Simulation summary

crystal & symmetry & system & theory & remark & γ$_{surf}$ [J/m2] \\
\hline
AlGe$_2$Si$_2$As & #44 & (100) slab & r2SCAN & - & 1.23 \\
FePtAl$_2$ & #123 & (111) slab & r2SCAN & - & 1.57 \\
V$_3$N & #20 & (021) slab & r2SCAN & - & 2.95 \\
beta-FeP4 & C2/c & (001) surface, no spin & r2SCAN & may be polar & 1.06 \\
ordered Hf$_{0.5}$Zr$_{0.5}$ & #187 & (21$\bar{3}$0) slab & r2SCAN & - & 1.93 \\
ZnGa$_2$SnN$_4$ & #7 & (010) slab & r2SCAN & - & 1.43 \\
NaZn$_9$Ga$_2$ & #141 & (001) slab & r2SCAN & - & 0.77 \\
ZnGaGeN3 & Pna21 & (320) surface & r2SCAN & - & 1.78 \\